Si3C2 [Imm2, no. 44]
functional: DFT (LDA)
N(E) within ~0.4 eV of E_F: 0.091 states/eV per atom

ordered Cs1.5Rb0.5CdPb [Pm, no. 6], point defect Sn(Pb) (site 2 of 2), 1 in 8
functional: r²SCAN+rVV10
ΔE_sub: -0.11 eV

Zr5Te2S2 [C2/m, no. 12]
functional: DFT-r2SCAN
formation energy per atom: -1.22 eV atom⁻¹

AgSn5 [Fmmm, no. 69], point defect In(Ag), 1 in 4
functional: DFT-PBEsol
ΔE_sub: 0.25 eV

Ca5Ag [C2/m, no. 12]
functional: PET-MAD-S 1.6 (machine-learned potential)
remark: without LO-TO splitting
highest-frequency Γ mode without LO–TO splitting: 174 cm-1

BeZn2Se2Te [P3m1, no. 156], (11-20)-oriented surface, 4.0 Å film
functional: DFT-HSE06
⟨d_NN⟩: 2.300 Å
vertical distance between the film's topmost and bottommost nuclei: 2.368 Å
minimum distance between any two atoms: 2.148 Å

Ca2AgN [Cmcm], (001) surface, 7.3 Å film
functional: HSE12+SOC
electron work function: 2.47 eV

VIrAl2 [Fm-3m], (110) surface, 6.4 Å film
functional: DFT (LDA)
electron work function: 4.81 eV

ordered Mg0.5Zn0.25Cd0.25S0.75Se0.25 [Amm2, no. 38]
functional: rSCAN
electron effective mass m*: 0.22 mₑ

CaAgAuSiS4 [C2, no. 5]
functional: DFT-r2SCAN
remark: doubtful: the cell and its end members may not have kept one structure
energy of mixing ΔE_mix (reference states: CaAu2SiS4 and CaAg2SiS4, both in space group I222): 8.205 meV/atom

Ba2AgSbO6 [I4/m, no. 87], point defect V(Sb)^×, 50-atom cell, from the pure elements
functional: DFT-PBEsol
formation enthalpy: 9.68 eV

Y3Sc2AlPN5 [P1], far pair
functional: DFT-HSE06
remark: doubtful: it includes the strain energy of another functional's geometry
pair interaction energy (negative = attractive): 0.364 eV

GdSn2 [Cmcm]
functional: DFT-r2SCAN
magnetization M: 2.38 μB per atom

RuNiCu4Al6 [P4mm, no. 99], point defect V(Al)^× (site 6 of 6), 48-atom cell, from the pure elements
functional: OFR2
remark: doubtful: it includes the strain energy of another functional's geometry
formation enthalpy: 3.44 eV

BeTl2SiTe4 [I-42m, no. 121]
functional: DFT (LDA)
electron effective mass m*: 0.36 mₑ

Hf2TiS4Se2 [Cm, no. 8]
functional: rev-vdW-DF2
remark: doubtful: the gap is so narrow that the bands may be crossed or inverted
theoretical E_gap: 0.14 eV

TiMo6 [Fmmm, no. 69], (001)-oriented surface, 15.4 Å film
functional: DFT (LDA)
electron work function: 5.09 eV

Ag4Cu8O15F [P1]
functional: DFT-HSE06
N(E) within ~0.4 eV of E_F: 0.260 states/eV per atom

ThCr2Si2-type TbIr2Si2
functional: DFT-PBEsol
magnetization M: 1.19 μB per atom

TiPd4 [I4/m], (110) surface, 8.7 Å film
functional: PET-MAD-S 1.6 (machine-learned potential)
surface energy σ: 1.89 J/m^2

NiN2S2 [C2/m, no. 12]
functional: r²SCAN+D3(BJ)
remark: doubtful
c: 9.422 Å

PtAu3 [P4/mmm, no. 123], (110)-oriented surface, 8.1 Å film
functional: DFT-HSE06
electron work function: 5.21 eV

TiCo [Pnma]
functional: SOGGA
N(E) within ~0.2 eV of E_F: 0.878 states/eV per atom

RbBa2TaO5 [Immm, no. 71], (100)-oriented surface, 8.1 Å film
functional: DFT-r2SCAN
valence band maximum below the vacuum level: 3.53 eV